Compound & Symmetry & System & Method & Remark & Result \\
\hline
CH3NCH2* + O* → CH3NCH* + OH* step on the (0001) surface of Ru & - & - & r²SCAN+rVV10//rev-vdW-DF2 & not checked against measurements & Δ_rE for separately adsorbed species 0.20 eV \\
conversion of H2O2 and SnH3(SiH3) to H2O and SnH3(OSiH3) in an aqueous medium & - & 1 molar in pure water, molecules treated as undissociated, explicit solvent omitted & LC-ωPBE-D3(BJ)/SMD//B3LYP-D4 & checked against only a few measurements & ΔG_rxn at 25 °C -415.6 kJ/mol \\
intermediate state in Ti-O bond cleavage by HF(aq) in TiO2 modeled as the cluster TiF3-OTi(OH)3 & - & 3 further explicit waters, etchant at 1 mol/L, a path on which the metal first binds the new group; at this point: with the bond whole and a new group other than water on the metal & ωB97M-V/SMD//B3LYP-D4 & - & Wiberg index of the scissile Ti–O bond to the leaving group 0.71; partial charge on the central Ti from IAO population analysis 1.62 e; q_IAO(leaving O) -0.72 e \\
gas-phase reaction MoOCl4 + SiH3OH → Mo(OSiH3)(OH)Cl4 & - & second reactant: a molecular model of a lone silanol, in its smallest model; surface modeled: silica & r²SCAN-D4//ωB97X-D3(BJ) (ωB97X-V for some structures) & not checked against measurements & enthalpy of the singlet transition state relative to the separated reactants at 298 K 71.0 kJ/mol \\
a parallel bilayer of MoSi2N4 in AbBcBbA BcCaCcB stacking & - & sites lettered from the bottom, anions in capitals & LDA & not checked against measurements & interlayer gap Δz between the interfacial atomic planes 2.999 Å; potential step ΔV (upper minus lower vacuum) 135.6 mV; rigid-layer shear mode frequency 16.7 cm-1; rigid-layer breathing mode frequency 27.8 cm-1; average electrostatic potential at the top-layer atoms relative to the bottom-layer atoms 132.1 mV \\
B2 ScAl & - & - & r²SCAN+rVV10//rev-vdW-DF2 & not checked against measurements; counts from a magnetic state of an element, which rev-vdW-DF2 finds nonmagnetic & Gibbs free energy of formation at 200 °C (harmonic approximation) -0.471 eV per atom; Gibbs free energy of formation at 300 °C (harmonic approximation) -0.467 eV per atom; Gibbs free energy of formation at 400 °C (harmonic approximation) -0.464 eV per atom \\
clean Si(001)-2×1, with its top three layers of Ge & - & reaction SiH2Cl2(g) → SiHCl2* + H* (dissociative adsorption) at the two atoms of one dimer (bare Ge and bare Ge), 2.36 nm² cell & transition-state theory on rev-vdW-DF2//r²SCAN+rVV10 & r2SCAN+rVV10 missed its lab check on barriers & log rate (base 10, s⁻¹ per free site) with the gas at 1 Torr as the initial state, at 400 °C -1.6; log rate (base 10, s⁻¹ per free site) with the gas at 1 Torr as the initial state, at 600 °C -0.9; log rate (base 10, s⁻¹ per free site) with the gas at 1 Torr as the initial state, at 800 °C -0.4; log rate (base 10, s⁻¹ per free site) with the gas at 1 Torr as the initial state, at 1000 °C -0.1; log10 k_ads→TS (k in s⁻¹) at 400 °C 7.0; log10 k_ads→TS (k in s⁻¹) at 600 °C 8.1 \\
MoO2Cl2(ads) → MoO2Cl(ads) + Cl(ads) on Mo(110) at a Si precoverage of 10.7 nm⁻² & - & slab area 1.12 × 10⁻¹⁴ cm² per cell & RPBE//rev-vdW-DF2 & - & saddle-point energy with respect to the gaseous reactant -0.64 eV; ΔΔE_TS (covered − clean, each vs. gas phase) 1.76 eV \\
cubic RuTi & Pm-3m, cubic & Cu_Ru center, chemical-potential range limited by precipitation of the pure elements or by vacancies forming spontaneously, without other compounds as competing phases & r²SCAN & not checked against measurements & heat of solution of bulk copper at the Ru-rich limit 1.81 eV; heat of solution of bulk copper at the Ti-rich limit 0.11 eV \\
bare TiN(100) slab & - & reaction MoF6 → MoF5* + F* at a full inhibitor layer of bis(dimethylamino)dimethylsilane (bound by SiMe2(NMe2)2 → SiC4H12N* + C2H6N*; 1.1 per nm²), less one molecule per cell,, surface cell area 1.78 nm², p = 10 Pa & transition-state theory on rev-vdW-DF2//r²SCAN+rVV10 & not checked against measurements; a higher saddle may lie on the way; the rate leaves out the wait in a deeper state, so may be far too fast; with estimated vibrations & Arrhenius activation energy for reaction from the adsorbed state (400 °C) 0.60 eV; log10 of the forward rate constant from the adsorbed state (s⁻¹) at 400 °C 8.7; base-10 logarithm of the reverse rate coefficient in s⁻¹ at 400 °C -4.0; log10 of the reaction probability per impingement at T = 400 °C 0.0 \\
clean (110) surface of tungsten & - & Cl atom (in Cl3W; bonded to W, and to 2 W of the surface) of reacted WCl5 (split into Cl3W (on W) and 2 × Cl (on W)), areal coverage of 0.88 per square nanometer & r²SCAN ΔSCF on r²SCAN+rVV10 geometries & not checked against measurements; other products may be lower & ΔBE(Cl 2p3/2) vs. Cl bonded to H in HCl(g) (adsorbate-free surface work function Φ added) -2.96 eV; initial-state term of ΔE_B(Cl 2p3/2) relative to Cl attached to H in HCl gas, after adding the work function Φ of the adsorbate-free surface 1.54 eV; Cl 2p3/2 BE shift due to final-state effects, referenced to Cl bound to H in HCl vapor (WF of the adsorbate-free surface added to the BE) -4.50 eV \\
clean (0001) surface of cobalt & - & C atom (in C2H5; bonded to 3 H and C, and to Co of the surface) of reacted EtI (split into C2H5 (on Co) and I (on Co)), areal coverage of 1.19 per square nanometer & r²SCAN ΔSCF on r²SCAN+rVV10 geometries & its lab check passed, but had no case like this; other products may be lower & binding energy of the C 1s photoemission line (zero at the Fermi level, calibrated using one measured line) 284.73 eV \\